Calculated properties

When TaNbRu2Co2 (space group Imm2, no. 44) (-1.5% uniaxial strain along [010]) is calculated with AM05, the mean density of states in a window of roughly ±0.2 eV centred on E_F is 1.363 states/eV per atom.

We ran PBE on PtPd2Ni3Si3 (space group Pm, no. 6) (-1% biaxial strain in the (001) plane) and found that its mean density of states in a window of roughly ±0.2 eV centred on E_F is 0.230 states/eV per atom, its ΔE vs. the undeformed cell is 1.722 meV/atom and its average of the two in-plane principal stresses (tension taken as positive) is -1.948 GPa.

When TaCoAl (space group Cmmm, no. 65) (at 4.5 GPa) is calculated with LDA, the mean density of states in a window of roughly ±0.2 eV centred on E_F is 0.768 states/eV per atom.

When L12 TiZn3 (+2% uniaxial strain along [110], other dimensions held) is calculated with PBEsol, the mean density of states in a window of roughly ±0.2 eV centred on E_F is 0.787 states/eV per atom, the average Fermi velocity is 3.508 10⁵ m/s, the ΔE vs. the undeformed cell is 2.996 meV/atom and the axial stress under uniaxial loading (tensile positive) is 3.761 GPa.